DFT results

Crystal; Space group; Functional; Remark; ΔE vs. I4/mmm order [meV atom⁻¹]
RuCu2Al6; Cmmm; DFT-PBE; doubtful: it includes the strain energy of another functional's geometry; -2.582
PtPd2; Cmcm; r2SCAN+SOC; doubtful: it includes the strain energy of another functional's geometry; -7.940
Co2NiSi6; Cmcm; PET-OMAD-S (machine-learned potential); -; -3.752
NbTi2N3; Cmmm; DFT (LDA); doubtful: it includes the strain energy of another functional's geometry; -4.808
Ni2CoSi6; Cmcm; DFT (LDA); -; -2.697